First-principles data

Task: estimate the r2SCAN molecular dynamics result for one impact of a neutral 50 eV Ar atom on a-Si3N4 with F and NH (rearranged structure) (incident at 55° from the normal, on a line that passes 0.90 Å from H 0.7 Å above the top and 0.89 Å from N at the top, slab at 0 K, depths below the host's highest atom, negative above it) (remark: one trajectory, not a mean; a learned potential made the glass).
Answer: shortest projectile–atom distance in the 22.6 fs snapshot 1.61 Å, shortest projectile–atom distance in the 28.7 fs snapshot 1.88 Å, shortest projectile–atom distance in the 63.4 fs snapshot 2.72 Å, shortest projectile–atom distance in the 100.7 fs snapshot 2.15 Å, shortest projectile–atom distance in the 131.2 fs snapshot 3.06 Å and shortest projectile–atom distance in the 173.2 fs snapshot 3.67 Å

Q: What does r2SCAN molecular dynamics give for one impact of a neutral 25 eV Ar atom on (0001) surface of α-quartz SiO2 with 9.7 geminal silanols per nm², after 9.7 OH/nm² have been substituted by Cl (incidence along the surface normal, impact parameter 1.93 Å with respect to Cl at height 0.7 Å and 0.54 Å with respect to O at depth 1.4 Å, surface temperature 0 K, depth counted downward from the top host atom) (remark: one trajectory, not a mean)?
A: The shortest projectile–atom distance in the 39.6 fs snapshot is 1.68 Å, the shortest projectile–atom distance in the 116.7 fs snapshot is 2.41 Å, the shortest projectile–atom distance in the 228.9 fs snapshot is 2.87 Å, the shortest projectile–atom distance in the 354.8 fs snapshot is 2.78 Å and the shortest projectile–atom distance in the 518.5 fs snapshot is 2.78 Å.

Task: estimate the r2SCAN molecular dynamics result for one impact of a neutral 50 eV Ar atom on bare Cu(111) (incident at 55° from the normal, on a line that passes 1.03 Å from Cu at the top and 1.82 Å from Cu at the top, slab at 0 K, depths below the host's highest atom, negative above it) (remark: one trajectory, not a mean).
Answer: shortest projectile–atom distance in the 0.8 fs snapshot 4.04 Å, shortest projectile–atom distance in the 5 fs snapshot 3.66 Å, shortest projectile–atom distance in the 9.2 fs snapshot 3.20 Å, shortest projectile–atom distance in the 13.4 fs snapshot 2.83 Å, shortest projectile–atom distance in the 17.6 fs snapshot 2.57 Å and shortest projectile–atom distance in the 21.8 fs snapshot 2.40 Å

Task: estimate the r2SCAN molecular dynamics result for one impact of a neutral 25 eV Ar atom on Si(100)-(2×1)-H (one per dimer atom) with 6.8 F per nm² in place of H (θ = 0°, impact point 0.1 Å from the uppermost Si atom, impact parameter 0.59 Å to an F at +1.5 Å and 0.10 Å to an Si at 0 Å relative to the top, Ts = 0 K, depth positive below the highest host atom, negative above) (remark: one trajectory, not a mean).
Answer: shortest projectile–atom distance in the 1.2 fs snapshot 3.23 Å, shortest projectile–atom distance in the 7.1 fs snapshot 2.60 Å, shortest projectile–atom distance in the 13.1 fs snapshot 1.99 Å, shortest projectile–atom distance in the 19.7 fs snapshot 1.59 Å, shortest projectile–atom distance in the 21.3 fs snapshot 1.59 Å and shortest projectile–atom distance in the 30.3 fs snapshot 2.28 Å